{"formula": "Pa1 Se4 Tb1", "sg": "C2/m", "xc": "r2SCAN+rVV10", "remark": "4f levels left out", "formation energy with spin-orbit coupling [eV/atom]": -1.775}
{"formula": "Ba2YbCu3O7", "sg": "Pmmm", "xc": "DFT (r2SCAN)", "formation energy with spin-orbit coupling [eV/atom]": -1.986, "states at Fermi level with spin-orbit coupling [per eV per atom]": 0.20}
{"formula": "Pa1 Se4 Tm1", "sg": "C2/m", "xc": "r2SCAN+rVV10", "remark": "4f levels left out", "formation energy with spin-orbit coupling [eV/atom]": -1.770}
{"formula": "Cd1 Er1 Np1 O6", "sg": "P42nm", "xc": "DFT (r2SCAN)", "remark": "4f levels left out", "formation energy with spin-orbit coupling [eV/atom]": -2.764}
{"formula": "N2 Np1 Sm1 Te1", "sg": "P21/m", "xc": "DFT (r2SCAN)", "remark": "4f levels left out", "formation energy with spin-orbit coupling [eV/atom]": -1.683}
{"formula": "Rb2TbNpO6", "sg": "Fm-3m", "xc": "DFT (r2SCAN)", "remark": "4f levels left out", "formation energy with spin-orbit coupling [eV/atom]": -2.892}
{"formula": "B4 Ga3 O12 Pu1", "sg": "C2", "xc": "DFT (r2SCAN)", "formation energy with spin-orbit coupling [eV/atom]": -2.530}
{"formula": "Cs3 Pm3 Pu1 S8", "sg": "R-3m", "xc": "r2SCAN+rVV10", "remark": "4f levels left out", "formation energy with spin-orbit coupling [eV/atom]": -2.077}